DFT results

Calculations on MgSnC2N4 in R-3m with PET-OMat-S (machine-learned potential) yield a volume of 13.8 Å³/atom. Calculations on LiRbSe in P4/nmm, tetragonal (-2.4% uniaxial strain along [100]) with r²SCAN+D3(BJ) yield a volume of 25.6 Å³/atom. With PET-OMat-S (machine-learned potential), we obtain for PbAg8 in I4/mmm, tetragonal a volume of 19.1 Å³/atom. Calculations on Ba3ZnN2O in P4/mmm with r²SCAN yield a volume of 22.1 Å³/atom. With PBEsol, we obtain for Ni3Fe7 in C2/m, monoclinic (-1% uniaxial strain along [001]) a volume of 10.7 Å³/atom. With rev-vdW-DF2, we obtain for PtMoHfS6 in P3m1, trigonal a volume of 19.4 Å³/atom. Calculations on Zr3S2Se2Te2 in P-3m1, trigonal with rev-vdW-DF2 yield a volume of 25.9 Å³/atom. With PBEsol, we obtain for KS in P-62m, hexagonal a volume of 29.6 Å³/atom. With MACE-MPA-0 (machine-learned potential), we obtain for Cu8RhCoPt4 in P2/m, monoclinic a volume of 13.4 Å³/atom. Calculations on Al2MoNb3C2 in P3m1, trigonal with HSE12s yield a volume of 14.0 Å³/atom. Calculations on Sb2Al5P4As3 in R3m, rhombohedral with PET-MAD-S 1.6 (machine-learned potential) yield a volume of 24.2 Å³/atom. Calculations on SnBe2GePAs3 in P1, triclinic (at 0.5 GPa) with PBEsol yield a volume of 20.1 Å³/atom.